Calculated properties

formula, space group, system, theory, result, measured
orthorhombic MgMnSiO4, Pnma, -, r2SCAN+U, shear modulus μ 63 GPa; elastic modulus (E) 162 GPa, -
tetragonal TaV2Re3, P4/mmm, non-spin-polarized, r²SCAN, shear modulus μ 149 GPa; elastic modulus (E) 383 GPa, -
tetragonal SrRh4As3, P4/mmm, -, r²SCAN, shear modulus μ 49 GPa; elastic modulus (E) 128 GPa, -
tetragonal CaPrCoO4, I4mm, -, r2SCAN+U, shear modulus μ 101 GPa; elastic modulus (E) 255 GPa, -
tetragonal Y2AuZn, P4/mmm, non-spin-polarized, r²SCAN, shear modulus μ 40 GPa; elastic modulus (E) 103 GPa, -
cubic Y3Co3Fe2O12, Ia-3d, -, r2SCAN+U, shear modulus μ 76 GPa; elastic modulus (E) 197 GPa, -
Mg2MoB5, Amm2, no spin, r²SCAN, shear modulus μ 90 GPa; elastic modulus (E) 227 GPa, -
tetragonal Y2RuPd3Si4, P-4m2, -, r²SCAN, shear modulus μ 78.2 GPa; elastic modulus (E) 200 GPa, -
orthorhombic NaAgTe, Pnma, -, r2SCAN+rVV10, shear modulus μ 17 GPa; elastic modulus (E) 45 GPa, -
hexagonal NaCdP, P6_3/mmc, -, r²SCAN, shear modulus μ 21 GPa; elastic modulus (E) 52 GPa, -
orthorhombic MoNi3, Pmmn, -, r²SCAN, shear modulus μ 98 GPa; elastic modulus (E) 260 GPa, -
orthorhombic Lu2NiPt, Amm2, -, r²SCAN, shear modulus μ 33 GPa; elastic modulus (E) 90 GPa, -
orthorhombic Y2Ga3Ge, Pmm2, -, r²SCAN, shear modulus μ 59 GPa, -
hexagonal YCuGe, P6_3/mmc, -, r²SCAN, shear modulus μ 60 GPa; elastic modulus (E) 149 GPa, -
TiNiGa, P-62m, -, r²SCAN, shear modulus μ 51.2 GPa; elastic modulus (E) 139 GPa, -
orthorhombic EuPdAl2, Cmcm, -, r²SCAN, shear modulus μ 35 GPa; elastic modulus (E) 89 GPa, -
orthorhombic ordered Hg0.6Zn0.4Te, Imm2, -, r2SCAN+rVV10, shear modulus μ 17 GPa; elastic modulus (E) 46 GPa, -
triclinic TlAg2CuTe2, P-1, -, r2SCAN+rVV10, shear modulus μ 13.9 GPa; elastic modulus (E) 37.3 GPa, -
tetragonal SrRu2Si2, I4/mmm, -, r²SCAN, shear modulus μ 67.6 GPa; elastic modulus (E) 158 GPa, -
cubic ScIn, Pm-3m, -, r²SCAN, shear modulus μ 23 GPa; elastic modulus (E) 63 GPa, -
cubic LiAuAl2, Fm-3m, -, r²SCAN, shear modulus μ 30 GPa; elastic modulus (E) 82 GPa, -
soda niter (NaNO3), -, -, PBE, shear modulus μ 13 GPa; elastic modulus (E) 33 GPa, "shear modulus = 12 GPa (nitratine, single crystal, 298 K, isotropic average)"
tetragonal NbN2, I4/mcm, -, r²SCAN, shear modulus μ 200 GPa; elastic modulus (E) 502 GPa, -
cubic La3Mg, Pm-3m, -, r²SCAN, shear modulus μ 19 GPa; elastic modulus (E) 47 GPa, -
tetragonal NbCuSi2, P4/nmm, -, r²SCAN, shear modulus μ 115 GPa; elastic modulus (E) 283 GPa, -
cubic Sr2AgSb, Fm-3m, -, r2SCAN+rVV10, shear modulus μ 25 GPa; elastic modulus (E) 62 GPa, -
tetragonal Ag2AuIn6, I4/mmm, -, r²SCAN, shear modulus μ 18 GPa; elastic modulus (E) 49 GPa, -
thiospinel LiTi2S4, -, -, PBE, shear modulus μ 24 GPa; elastic modulus (E) 63 GPa, -
monoclinic Mg2NiH4, -, -, r2SCAN+rVV10, shear modulus μ 41 GPa; elastic modulus (E) 101 GPa, -
triclinic CoVO3, P-1, -, r2SCAN+U, shear modulus μ 76 GPa; elastic modulus (E) 200 GPa, -
hexagonal ErHTe, P-6m2, -, r2SCAN+rVV10, shear modulus μ 61 GPa; elastic modulus (E) 147 GPa, -
tetragonal AgHgSbSe4, I-4, -, r2SCAN+rVV10, shear modulus μ 14.4 GPa; elastic modulus (E) 37.9 GPa, -